Within r2SCAN meta-GGA, rhombohedral Ta3Nb5 (space group #155) is found to have a mass per unit volume of 11.27 g cm⁻³, an average nearest-neighbor distance of 2.710 angstrom, a lattice parameter along the a axis of 7.554 angstrom, a c of 9.007 angstrom and a mean radius of the first coordination shell around the niobium site of 3.040 angstrom. tetragonal Sr2Pt3AuPb4 (space group #115) was studied in r2SCAN meta-GGA, where its mass per unit volume equals 11.48 g cm⁻³, its average nearest-neighbor distance equals 2.907 angstrom, its lattice parameter along the a axis equals 4.919 angstrom, its c equals 10.67 angstrom and its mean radius of the first coordination shell around the lead site equals 2.780 angstrom. tetragonal Al4TaC5 (space group #87) was studied in r2SCAN meta-GGA, where its mass per unit volume equals 5.797 g cm⁻³, its average nearest-neighbor distance equals 2.126 angstrom, its lattice parameter along the a axis equals 6.786 angstrom, its c equals 4.340 angstrom and its average distance from the Al site to its 6 nearest neighbors equals 2.152 angstrom. Within GGA-PBEsol, tetragonal Sr2Fe2OSe2F2 (space group #139) (spins alternating (101) planes) is found to have a mass per unit volume of 5.632 g cm⁻³ and an average nearest-neighbor distance of 2.348 angstrom. Within r2SCAN meta-GGA, tetragonal Mg2GeSiP4 (space group #82) is found to have a mass per unit volume of 2.654 g cm⁻³, an average nearest-neighbor distance of 2.332 angstrom, a lattice parameter along the a axis of 5.735 angstrom, a c of 10.39 angstrom and an average distance from the Mg site to its 4 nearest neighbors of 2.539 angstrom. CuZnS2 (space group P3m1) was studied in r2SCAN meta-GGA, where its mass per unit volume equals 4.349 g cm⁻³, its average nearest-neighbor distance equals 2.279 angstrom, its lattice parameter along the a axis equals 3.700 angstrom, its c equals 6.216 angstrom and its average distance from the S site to its 4 nearest neighbors equals 2.288 angstrom. Within r2SCAN meta-GGA, L12 VPd3 (-0.5% biaxial strain in the (001) plane) is found to have a mass per unit volume of 10.61 g cm⁻³, an average nearest-neighbor distance of 2.728 angstrom, a shortest center-to-vertex distance in the V coordination polyhedron of 2.728 angstrom and a largest V–ligand distance in the first coordination shell of 2.741 angstrom. rhombohedral InGa2BN4 (space group #160) was studied in r2SCAN meta-GGA, where its mass per unit volume equals 6.046 g cm⁻³, its average nearest-neighbor distance equals 1.820 angstrom, its lattice parameter along the a axis equals 3.136 angstrom, its c equals 31.06 angstrom and its mean radius of the first coordination shell around the nitrogen site equals 1.932 angstrom. cubic ScIr2Ga (space group #225) was studied in r2SCAN meta-GGA (remark: doubtful), where its mass per unit volume equals 13.76 g cm⁻³. FeTeMoO6 (space group P21212) was studied in r²SCAN+rVV10 (remark: not the ground state), where its mass per unit volume equals 5.343 g cm⁻³, its average nearest-neighbor distance equals 1.848 angstrom, its lattice parameter along the a axis equals 5.004 angstrom, its b lattice parameter equals 5.278 angstrom, its c equals 8.834 angstrom and its average distance from the Fe site to its 6 nearest neighbors equals 2.139 angstrom. Within r2SCAN meta-GGA, cubic perovskite KNiF3 (-1.5% biaxial strain in the (001) plane) is found to have a mass per unit volume of 4.122 g cm⁻³, an average nearest-neighbor distance of 2.139 angstrom, a shortest center-to-vertex distance in the K coordination polyhedron of 2.782 angstrom, a largest K–ligand distance in the first coordination shell of 2.815 angstrom and an out-of-plane strain ε⊥ for the (001) orientation of 0.877 %. Measurements on unstrained KNiF3 (perovskite, Pm-3m) find a density of 3.978 g/cm³ (298 K, X-ray density, X-ray powder diffraction). VRh3 (space group Pm-3m) (-1.6% biaxial strain in the (001) plane) was studied in r2SCAN meta-GGA, where its mass per unit volume equals 11.27 g cm⁻³, its average nearest-neighbor distance equals 2.629 angstrom, its shortest center-to-vertex distance in the V coordination polyhedron equals 2.629 angstrom, its largest V–ligand distance in the first coordination shell equals 2.670 angstrom and its out-of-plane strain ε⊥ for the (001) orientation equals 1.417 %. tetragonal LaAgSbF (space group #129) was studied in r2SCAN meta-GGA, where its mass per unit volume equals 7.516 g cm⁻³, its average nearest-neighbor distance equals 2.741 angstrom, its lattice parameter along the a axis equals 4.297 angstrom, its c equals 9.275 angstrom and its average distance from the Sb site to its 4 nearest neighbors equals 2.858 angstrom. tetragonal NbBAsO (space group #129) was studied in r2SCAN meta-GGA, where its mass per unit volume equals 6.247 g cm⁻³, its average nearest-neighbor distance equals 2.295 angstrom, its lattice parameter along the a axis equals 3.308 angstrom, its c equals 9.459 angstrom and its average distance from the Nb site to its 4 nearest neighbors equals 2.115 angstrom. rhombohedral SnPAs2 (space group #160) was studied in rVV10, where its mass per unit volume equals 5.084 g cm⁻³, its average nearest-neighbor distance equals 2.616 angstrom, its lattice parameter along the a axis equals 3.691 angstrom, its c equals 24.88 angstrom and its average distance from the P site to its 3 nearest neighbors equals 2.481 angstrom. orthorhombic RbHg2ScTe4 (space group #23) was studied in r2SCAN meta-GGA, where its mass per unit volume equals 5.408 g cm⁻³, its average nearest-neighbor distance equals 2.841 angstrom, its lattice parameter along the a axis equals 7.340 angstrom, its b lattice parameter equals 9.093 angstrom, its c equals 9.588 angstrom and its average distance from the Sc site to its 4 nearest neighbors equals 2.817 angstrom. monoclinic Ca3Mn2N4 (space group #12) (spins alternating (010) planes) was studied in GGA-PBEsol, where its mass per unit volume equals 4.130 g cm⁻³ and its average nearest-neighbor distance equals 1.994 angstrom. cubic Pb3CdTe4 (space group #215) was studied in r2SCAN meta-GGA, where its mass per unit volume equals 5.762 g cm⁻³, its average nearest-neighbor distance equals 2.976 angstrom, its lattice parameter along the a axis equals 7.105 angstrom and its average distance from the Cd site to its 4 nearest neighbors equals 2.871 angstrom. Within r2SCAN meta-GGA, rhombohedral AuVF6 (space group #148) is found to have a mass per unit volume of 5.495 g cm⁻³, an average nearest-neighbor distance of 1.877 angstrom, a lattice parameter along the a axis of 5.116 angstrom and a c of 14.48 angstrom. tetragonal Cs2GaH4F (space group #123) was studied in HSE06 hybrid DFT, where its mass per unit volume equals 3.602 g cm⁻³, its average nearest-neighbor distance equals 2.118 angstrom, its lattice parameter along the a axis equals 6.223 angstrom, its c equals 4.268 angstrom and its average distance from the Ga site to its 6 nearest neighbors equals 1.859 angstrom. Mg4La2PtCd (space group Amm2) was studied in r2SCAN meta-GGA, where its mass per unit volume equals 5.653 g cm⁻³, its average nearest-neighbor distance equals 2.862 angstrom, its lattice parameter along the a axis equals 8.165 angstrom, its b lattice parameter equals 4.618 angstrom, its c equals 10.63 angstrom and its average distance from the Cd site to its 9 nearest neighbors equals 3.019 angstrom. Within r²SCAN+rVV10, hexagonal TiMo2TaSe8 (space group #187) is found to have a mass per unit volume of 6.758 g cm⁻³, an average nearest-neighbor distance of 2.556 angstrom, a lattice parameter along the a axis of 3.390 angstrom, a c of 25.98 angstrom and an average distance from the Se site to its 3 nearest neighbors of 2.556 angstrom. Within r2SCAN meta-GGA, cubic Ni2Si3Ge (space group #224) is found to have a mass per unit volume of 5.578 g cm⁻³, an average nearest-neighbor distance of 2.367 angstrom, a lattice parameter along the a axis of 5.466 angstrom and an average distance from the Ni site to its 8 nearest neighbors of 2.367 angstrom. Within GGA-PBEsol, orthorhombic VAl2Fe (space group #66) is found to have a mass per unit volume of 5.086 g cm⁻³, an average nearest-neighbor distance of 2.601 angstrom, a lattice parameter along the a axis of 5.203 angstrom, a b lattice parameter of 7.737 angstrom and a c of 5.215 angstrom. Al3B3N3P2As (space group P1) was studied in r2SCAN meta-GGA, where its mass per unit volume equals 3.399 g cm⁻³, its average nearest-neighbor distance equals 1.755 angstrom, its lattice parameter along the a axis equals 5.631 angstrom, its b lattice parameter equals 6.429 angstrom and its c equals 7.928 angstrom. Mn6C2O (space group Cmmm) was studied in r2SCAN meta-GGA, where its mass per unit volume equals 6.061 g cm⁻³, its average nearest-neighbor distance equals 1.972 angstrom, its lattice parameter along the a axis equals 6.517 angstrom, its b lattice parameter equals 7.034 angstrom and its c equals 8.836 angstrom. monoclinic W2AlInS8 (space group #8) was studied in r2SCAN meta-GGA, where its mass per unit volume equals 5.260 g cm⁻³, its average nearest-neighbor distance equals 2.350 angstrom, its lattice parameter along the a axis equals 11.32 angstrom, its b lattice parameter equals 6.913 angstrom, its c equals 6.242 angstrom and its conventional unit-cell parameter β equals 97.97 °. Ta2Co9Ni (space group P4/mmm) was studied in GGA-PBEsol, where its mass per unit volume equals 11.65 g cm⁻³, its average nearest-neighbor distance equals 2.474 angstrom, its lattice parameter along the a axis equals 3.562 angstrom, its c equals 10.69 angstrom and its average distance from the Co site to its 12 nearest neighbors equals 2.519 angstrom. tetragonal Ba2TiRuO6 (space group #123) (P4/mmm order with 67% unlike pairs) was studied in r2SCAN meta-GGA, where its mass per unit volume equals 6.786 g cm⁻³ and its average nearest-neighbor distance equals 2.145 angstrom. rhombohedral Sn5C2Ge3 (space group #160) was studied in r2SCAN meta-GGA, where its mass per unit volume equals 5.907 g cm⁻³, its average nearest-neighbor distance equals 2.385 angstrom, its lattice parameter along the a axis equals 4.026 angstrom, its c equals 50.19 angstrom and its mean radius of the first coordination shell around the tin site equals 2.457 angstrom. Within r2SCAN meta-GGA, tetragonal TaNbPt3 (space group #99) is found to have a mass per unit volume of 17.33 g cm⁻³, an average nearest-neighbor distance of 2.731 angstrom, a lattice parameter along the a axis of 3.383 angstrom, a c of 14.38 angstrom and a mean radius of the first coordination shell around the platinum site of 2.795 angstrom. orthorhombic Mg2BiPO6 (space group #63) was studied in HSE06 hybrid DFT, where its mass per unit volume equals 5.182 g cm⁻³, its average nearest-neighbor distance equals 1.784 angstrom, its lattice parameter along the a axis equals 7.801 angstrom, its b lattice parameter equals 11.98 angstrom, its c equals 5.274 angstrom and its average distance from the Mg site to its 7 nearest neighbors equals 2.360 angstrom.